First-principles data

optB88-vdW predicts that monoclinic La$_2$CrO$_6$(001) (space group No. 15) (8.0 Å film) (remark: doubtful: it includes the strain energy of another functional's geometry) has a surface energy of 0.9 J/m^2.
r²SCAN predicts that the (100) surface of La2PdO2 (space group I4/mmm) (7.9 Å film) has a surface energy of 0.8 J/m^2.
PET-OMat-S (machine-learned potential) predicts that orthorhombic Sc$_2$HfPd$_3$Ge$_3$(010) (space group No. 38) (17.4 Å film) has a surface energy of 1.5 J/m^2.
PBEsol predicts that tetragonal KNaEuNbO$_5$(100) (space group No. 129) (5.6 Å film) has a surface energy of 0.7 J/m^2.
r²SCAN predicts that rhombohedral ScInSe$_2$(11$\bar{2}$0) (space group No. 160) (9.6 Å film) has a surface energy of 0.5 J/m^2.
PET-OMat-S (machine-learned potential) predicts that the (001) surface of Rb2CuCl2Br2 (space group Cmce) (10.7 Å film) has a surface energy of 0.1 J/m^2.
PET-OMat-S (machine-learned potential) predicts that monoclinic RuAsSe(010) (space group No. 14) (9.1 Å film) has a surface energy of 1.0 J/m^2.
WC gives the (11-20) surface of Ba2Pt6AlP (space group R-3m) (9.8 Å film) (remark: doubtful: it includes the strain energy of another functional's geometry) a surface energy of 1.3 J/m^2.
PBEsol predicts that monoclinic La$_6$GeTe$_5$(010) (space group No. 12) (20.2 Å film) has a surface energy of 0.7 J/m^2.
HSE12s gives orthorhombic Y$_2$Ni$_3$(110) (space group No. 64) (8.8 Å film) (remark: doubtful: it includes the strain energy of another functional's geometry) a surface energy of 1.5 J/m^2.
SevenNet-0 (machine-learned potential) predicts that the (010) surface of Sc3Ru2Co (space group Cmmm) (13.3 Å film) has a surface energy of 1.6 J/m^2.
PBEsol predicts that orthorhombic MnFeNi$_2$(110) (space group No. 47) (6.0 Å film) (remark: not the ground state) has a surface energy of 2.4 J/m^2.
PBEsol predicts that tetragonal SrZrPd$_2$(110) (space group No. 123) (9.6 Å film) has a surface energy of 0.9 J/m^2.
PET-OMat-S (machine-learned potential) gives tetragonal YIr$_4$Ge$_6$(001) (space group No. 121) (8.9 Å film) a surface energy of 1.1 J/m^2.
rev-vdW-DF2 gives the (100) surface of Cd2HgTe3 (space group Cmc21) (13.8 Å film) (remark: doubtful: it includes the strain energy of another functional's geometry) a surface energy of 0.3 J/m^2.
r²SCAN+SOC predicts that orthorhombic Ti$_3$GeC(110) (space group No. 63) (12.1 Å film) has a surface energy of 2.6 J/m^2.
HSE03+SOC predicts that tetragonal W$_2$CoPt(100) (space group No. 139) (7.5 Å film) (remark: doubtful: it includes the strain energy of another functional's geometry) has a surface energy of 3.3 J/m^2.
r²SCAN+D4+SOC predicts that monoclinic Ag$_4$CuAl$_3$(110) (space group No. 10) (9.8 Å film) (remark: doubtful: it includes the strain energy of another functional's geometry) has a surface energy of 1.1 J/m^2.
BEEF-vdW predicts that the (001) surface of Sr3GeO (space group Pnma) (14.1 Å film) (remark: doubtful: it includes the strain energy of another functional's geometry) has a surface energy of 0.6 J/m^2.
PET-OMat-S (machine-learned potential) gives rhombohedral ScHfN$_2$(11$\bar{2}$0) (space group No. 166) (7.9 Å film) a surface energy of 2.6 J/m^2.
r²SCAN gives monoclinic CuGaOS(001) (space group No. 14) (14.7 Å film) a surface energy of 0.7 J/m^2.
HSEsol predicts that rhombohedral ordered Ag$_3$In$_{0.5}$Al$_{0.5}$(11$\bar{2}$0) (space group No. 148) (11.5 Å film) (remark: doubtful: it includes the strain energy of another functional's geometry) has a surface energy of 0.9 J/m^2.
r²SCAN predicts that the (001) surface of Pd8AuIn2 (space group Immm) (6.0 Å film) has a surface energy of 1.5 J/m^2.
HSE06 predicts that orthorhombic Pd$_3$In$_2$As(100) (space group No. 36) (17.4 Å film) (remark: doubtful: it includes the strain energy of another functional's geometry) has a surface energy of 0.9 J/m^2.